Calculated properties

At the PBEsol level, the band of the bend of CH bonded to two C and Hf (mixed with the C-C stretch of CH bonded to two C and Hf; the highest in wavenumber of 5 such; one mode per cell) at the reacting site after the step N-H* + Hf(MeCp)2Me(OMe) → N-Hf(MeCp)2(OMe)* + CH4 on (0001) face of beta-Si3N4 carrying 6.0 NH2 sites and 6.0 NH sites per nm² (1.5 nm² supercell) (remark: not checked against measurements; the product may have lower forms; rough, from few k-points) shows an absolute IR intensity A per cell (E ∥ surface, both directions summed) of 16 km/mol. At the PBEsol level, the band of the bend of CH bonded to two C and Hf (mixed with the C-C stretch of CH bonded to two C and Hf; O-C stretch of CH3 bonded to O; the 2nd highest in wavenumber of 5 such; 6 modes per cell) at the reacting site after the step O-H* + Hf(MeCp)2Me(OMe) → O-Hf(MeCp)2(OMe)* + CH4 on SiO2(101) (α-cristobalite, 4.9 single silanols/nm²) (1.6 nm² supercell) (remark: not checked against measurements; the product may have lower forms; rough, from few k-points) shows an absolute IR intensity A per cell (E ∥ surface, both directions summed) of 160 km/mol. According to PBEsol, the band of the Si-H stretch of SiH bonded to three Si (2 modes per cell) at the reacting site before the step Cl* + H* → HCl(g) (at two bonded surface atoms (Ge-Cl and Ge-H)) on otherwise hydrogen-terminated Si(110) surface (1.3 nm² supercell) (remark: not checked against measurements) has an IR intensity per cell with the field normal to the surface of 8.6 km/mol. At the r2SCAN+rVV10 level, the band of the Al-Cl stretch of Cl bonded to Al and Ru (one mode per cell) at the reacting site after the step AlCl3 → AlCl2* + Cl* on bare Ru(0001) (1.0 nm² cell) (remark: not checked against measurements; the product may have lower forms) shows an IR intensity per cell with the field normal to the surface of 6.1 km/mol. At the PBEsol level, the band of the antisymmetric C-H stretch of CH3 bonded to Si (6 modes per cell) at the reacting site after the step O-H* + SiMe3(NMe2) → O-SiMe3* + HNMe2 on hydroxylated α-Al2O3(0001) surface with 15.3 bridging OH groups per nm² (1.4 nm² supercell) (remark: not checked against measurements; the product may have lower forms) shows an IR intensity per cell with the field normal to the surface of 21 km/mol. At the rev-vdW-DF2 level, the band of the antisymmetric N-H stretch of weakly hydrogen-bonded NH2 bonded to Al and Hf (one mode per cell) at the reacting site after the step N-H* + Hf(NEtMe)4 → N-Hf(NEtMe)3* + HNEtMe on NH2/H-terminated AlN(10-10) (one NH2 on each surface Al, one H on each surface N) (0.9 nm² supercell) (remark: not checked against measurements; the product may have lower forms) shows an IR intensity per cell with the field normal to the surface of 1.1 km/mol. At the r2SCAN+rVV10 level, the band of the bend of GeH bonded to three Ge (4 modes per cell) at the reacting site before the step SiH3* → SiH* + H2(g) (at two bonded surface atoms (Ge-SiH3 and Ge-H)) on otherwise H-covered Ge(110) (1.4 nm² cell) (remark: not checked against measurements; this method's intensities are noisy on Si and Ge, and weak ones by twofold or more) shows an IR intensity per cell with the field normal to the surface of 1.6 km/mol.